DFT results

In the lab, Fe3Pt (Cu3Au type, Pm-3m) at ambient pressure shows an ordered moment of 2.7 μB (for Fe, 4.2 K, atomically ordered). Calculations on L12 Fe₃Pt [Pm3̄m, #221] (at 12 gigapascals) with DFT (PBEsol) yield an electronic density of states near the Fermi level (within about 0.2 eV) of 1.103 states/eV per atom, an electron spin polarization in an energy window around EF of -30.74 % and a max. atomic spin moment ms of 2.582 Bohr magnetons.
Calculations on SnH [P42/mmc] with rev-vdW-DF2 yield an electronic density of states near the Fermi level (within about 0.2 eV) of 0.279 states/eV per atom and a mean Fermi velocity ⟨vF⟩ of 9.386 10⁵ m/s.
With DFT (PBEsol), we obtain for TaNbMo₂P₄ [P3m1, #156] (+3.6% [11̄00]/[0001] shear strain) an electronic density of states near the Fermi level (within about 0.2 eV) of 0.437 states/eV per atom, a strain energy of 11.76 meV per atom and a shear stress of 6.956 GPa.
With PBE+D3(BJ), we obtain for Sn₂S₂SeTe [P3m1, #156] an electronic density of states near the Fermi level (within about 0.2 eV) of 0.237 states/eV per atom.
Calculations on AlGa₂N₂As [I4̄m2, #119] with PBE+D3(BJ) yield an electronic density of states near the Fermi level (within about 0.2 eV) of 0.063 states/eV per atom.
Calculations on SrCaNb₂O₆ [P4/mmm, #123] with DFT (PBEsol) yield an electronic density of states near the Fermi level (within about 0.2 eV) of 0.235 states/eV per atom.
Calculations on PbCdSSe [Pmm2] with DFT (PBEsol) yield an electronic density of states near the Fermi level (within about 0.2 eV) of 0.106 states/eV per atom.
Calculations on Ag₂Cu₃InSn₂ [Pm, #6] (+4.5% [001]/[010] shear strain) with WC yield an electronic density of states near the Fermi level (within about 0.2 eV) of 0.330 states/eV per atom.
Calculations on IrOTe [P3m1, #156] with DFT (PBEsol) yield an electronic density of states near the Fermi level (within about 0.2 eV) of 1.006 states/eV per atom and a mean Fermi velocity ⟨vF⟩ of 2.461 10⁵ m/s.
With r2SCAN meta-GGA, we obtain for Fe₂CoPd [P4/mmm, #123] (biaxial ε∥ = -1.5%, (001) plane) an electronic density of states near the Fermi level (within about 0.2 eV) of 0.405 states/eV per atom, a mean Fermi velocity ⟨vF⟩ of 5.307 10⁵ m/s, an electron spin polarization in an energy window around EF of -41.39 % and a max. atomic spin moment ms of 3.161 Bohr magnetons.
Calculations on LuTiGe [P4/nmm, #129] with r2SCAN meta-GGA yield an electronic density of states near the Fermi level (within about 0.2 eV) of 0.717 states/eV per atom.
Calculations on Sr₂SnNbO₆ [P4/mmm, #123] (at 9 gigapascals) with SCAN yield an electronic density of states near the Fermi level (within about 0.2 eV) of 0.307 states/eV per atom.